1. Cu diffusion in fcc Ir along the Σ3 (112) symmetric tilt grain boundary with tilt axis [1-10]: RPBE (remark: the same calculation in r2SCAN missed its lab check) energy barrier for migration along [1-10] of the pair formed by Cu on an Ir site and an Ir vacancy 1.47 eV, energy barrier for migration along [11-1] of the pair formed by Cu on an Ir site and an Ir vacancy 1.52 eV, diffusion barrier of the Cu interstitial or interstitialcy along [1-10] 1.12 eV